First-principles data

With HISS, we obtain for carbon on the oxygen site near the interface of a-SiO2 on a-InGaZnO4 (1.7 Å into the amorphous InGaZnO4 from interface 1) (remark: one site in one model; the glass itself may hold the carrier; includes a wider rearrangement of the stack; an unsure charge correction; its depth differs with its charge; the same calculation in HSE06 missed its lab check) a +6/+4 trap level above the valence band edge of amorphous InGaZnO4 of 3.22 eV.